DFT results

When the gas-phase reaction GaMe3(NCMe) → GaMe3 + MeCN (NCMe: acetonitrile) is calculated with ωB97M-V//PBE0-D3(BJ) (remark: this method missed its lab check), the ΔH_diss(298 K) of the bond is 40.2 kJ/mol, the ΔG_rxn at 298 K and 1 bar is -1 kJ/mol, the ΔG_rxn at 500 K and 1 bar is -31 kJ/mol and the ΔG_rxn at 700 K and 1 bar is -59 kJ/mol.
We ran ωB97M(2)//PBE0-D3(BJ) on the gas-phase reaction Si(NHMe)4 → Si(NHMe)3 + NHMe (remark: not checked against measurements) and found that its ΔH_diss(298 K) of the bond is 451.0 kJ/mol.
We ran PBE0-D3(BJ) on the gas-phase reaction AsH2Me → AsH2 + Me and found that its ΔH_diss(298 K) of the bond is 260.4 kJ/mol and its reaction entropy change at 298 K, 1 bar is 148 J/(mol K).
We ran ωB97M-V//PBE0-D3(BJ) on the gas-phase reaction Bi(vinyl)Cl2 → BiCl2 + vinyl (remark: not checked against measurements) and found that its ΔH_diss(298 K) of the bond is 232.6 kJ/mol, its ΔG_rxn at 298 K and 1 bar is 183 kJ/mol, its ΔG_rxn at 500 K and 1 bar is 148 kJ/mol and its ΔG_rxn at 700 K and 1 bar is 113 kJ/mol.